Calculated properties

(11-20) Au2BiInSb2 surface (space group R3m), 7.0 Å thick layer
functional: DFT (PBE)
work function Φ: 4.30 eV

byströmite (MgO6Sb2), (100) surface, 4.7 Å thick layer
functional: DFT (PBE)
E_surf: 1.07 J/m²

(110) zinc-blende AlP surface (space group F-43m), 7.8 Å thick layer
functional: PBE+D3(BJ)
EA: 4.37 eV

(0001) Ag3Au surface (space group P6_3/mmc), 4.8 Å thick layer
functional: WC
work function Φ: 4.77 eV

diamond-cubic Ge (space group Fd-3m), N substitutional, substitution level 1/32
functional: MACE-MPA-0 (machine-learned potential)
ΔE_sub: 1.71 eV

(110) CNZr2 surface (space group P4/mmm), 11.6 Å thick layer
functional: DFT (PBEsol)
DOS within ~0.2 eV of E_F: 0.244 states/eV per atom

InNa4O6V (space group Cm)
functional: DFT (PBEsol)
calculated energy band gap: 2.70 eV

Ta3Nb3As5P (space group Cm)
functional: r2SCAN meta-GGA
cell volume per atom: 17.2 Å3/atom